Calculated properties

Formula & System & Functional & Remark & Binding constant expressed as log10 K at 25 °C \\
\hline
aqueous ligand exchange [Ru(H$_2$O)$_6$]²⁺ + I⁻ → [RuI(H$_2$O)$_5$]⁺ + H$_2$O & - & PBE0-D3(BJ)/SMD//B3LYP-D4 with no outer waters & the same calculation in ωB97M-V/SMD missed its lab check; the method's mean absolute error on like measurements is 10.0 log units & 8.1 \\
[V(H$_2$O)$_6$]^3+ + C$_2$O$_4$^2- = [V(C$_2$O$_4$)(H$_2$O)$_4$]^+ + 2 H$_2$O (aqueous) & ligand, in any protonation state: oxalate & PBE0-D3(BJ)/SMD//B3LYP-D4 with 12 explicit outer waters & the same calculation in ωB97M-V/SMD missed its lab check; the method's mean absolute error on like measurements is 3.3 log units & 9.7 \\
ligand substitution [Ti(H$_2$O)$_6$]³⁺ + HPO$_4$²⁻ → [Ti(H$_2$PO$_4$)(OH)(H$_2$O)$_4$]⁺ + H$_2$O in water & ligand, in any protonation state: phosphate & r2SCAN-D4/SMD//B3LYP-D4 with 12 explicit outer waters & the same calculation in ωB97M-V/SMD missed its lab check; the method's mean absolute error on like measurements is 2.9 log units & 5.9 \\
aqueous equilibrium [Ce(H2O)9]⁴⁺ + C10H12N2O8⁴⁻ ⇌ [Ce(C10H12N2O8)(H2O)2] + 7 H2O & ligand, in any protonation state: ethylenediaminetetraacetate & LC-ωPBE-D3(BJ)/SMD//B3LYP-D4 with no outer waters & the same calculation in ωB97M-V/SMD missed its lab check; the method's mean absolute error on like measurements is 10.4 log units & 78.7 \\
the aqueous equilibrium [Bi(C3H4N2)(H2O)7]³⁺ + C3H4N2 ⇌ [Bi(C3H4N2)2(H2O)6]³⁺ + H2O & ligand, in any protonation state: imidazole & LC-ωPBE-D3(BJ)/SMD//B3LYP-D4 with no outer waters & the same calculation in ωB97M-V/SMD missed its lab check; the method's mean absolute error on like measurements is 10.4 log units & 3.6 \\
the aqueous equilibrium [InBr(H2O)5]²⁺ + Br⁻ ⇌ [InBr2(H2O)4]⁺ + H2O & - & r2SCAN-D4/SMD//B3LYP-D4 with no outer waters & the same calculation in ωB97M-V/SMD missed its lab check; the method's mean absolute error on like measurements is 10.1 log units & 10.9 \\
the aqueous equilibrium [Sn(NH3)(H2O)4]²⁺ + NH3 ⇌ [Sn(NH3)2(H2O)2]²⁺ + 2 H2O & - & DLPNO-CCSD(T)/CBS//B3LYP-D4 plus ωB97M-V/SMD solvation with no outer waters & the same calculation in ωB97M-V/SMD missed its lab check; the method's mean absolute error on like measurements is 9.5 log units & 7.4 \\
[Cr(C$_3$H$_2$O$_4$)(H$_2$O)$_4$]^+ + C$_3$H$_2$O$_4$^2- = [Cr(C$_3$H$_2$O$_4$)$_2$(H$_2$O)$_2$]^- + 2 H$_2$O (aqueous) & ligand, in any protonation state: malonate & PBE0-D3(BJ)/SMD//B3LYP-D4 with no outer waters & the same calculation in ωB97M-V/SMD missed its lab check; the method's mean absolute error on like measurements is 10.0 log units & 20.6 \\